Simulation summary

GGA-PBEsol predicts that In grain-boundary diffusion in the Σ = 11 (113)[11̄0] symmetric tilt GB of FCC Ir (remark: the same calculation in r2SCAN missed its lab check) has a segregation energy, E_seg, with respect to the most stable bulk site in Ir (negative for attraction) of -0.49 eV.